Task: estimate the r2SCAN-D4//ωB97X-D3(BJ) result for gaseous BCl(PH3) (name: chloro(phosphine)boron) (remark: a ground state's spin is unsure; the neutral has a lower form).
Answer: ΔE(singlet → triplet) excluding zero-point energy -0.23 eV

Task: estimate the LDA result for yttrium- and scandium-doped Pca2_1 HfO<sub>2</sub> with the two dopants on 6.25% and 6.25% of the cation sites respectively and 3.12% of the O sites vacant for charge compensation (0 GPa, one Hf<sub>28</sub>Y<sub>2</sub>Sc<sub>2</sub>O<sub>62</sub> quasirandom supercell, spatially uniform +P to −P switching, tetragonal pathway) (remark: not checked against measurements).
Answer: transition-state energy for polarization switching, relative to the initial polar state 35.9 meV per formula unit, reaction energy of polarization switching, E<sub>final</sub> − E<sub>initial</sub>, without dopant rearrangement 17.5 meV per formula unit and c-axis spontaneous polarization, half the polarization change on switching 46.9 μC/cm2

Q: What does rev-vdW-DF2 give for adsorbed In cluster of size n = 6 on an isolated MoS<sub>2</sub> monolayer with a 1/16 fraction of S vacancies in its top S plane (most stable configuration found, no reaction with the surface) (remark: the same calculation in r2SCAN+rVV10 missed its lab check; each separated part has a vacancy of its own; a larger cell may hold a lower, longer shape; the flat form isn't level)?
A: The binding energy per atom relative to isolated adatoms (positive = bound) is -0.35 eV, the reaction energy for cluster(N) → cluster(N−1) + isolated adatom, all adsorbed is -0.39 eV, the energy to split into supported clusters of 4 and 2 atoms is -0.69 eV and the energy to split into supported clusters of 3 and 3 atoms is -0.62 eV.

Q: What does rev-vdW-DF2 on r2SCAN+rVV10 geometries give for one aluminum atom on free-standing graphene with a six-atom hole (one ring) whose 6 rim atoms each carry one fluorine atom (remark: not checked against measurements; a trap on the path costs more to leave)?
A: The permeation barrier across the sheet, referenced to the landing site is 0.50 eV.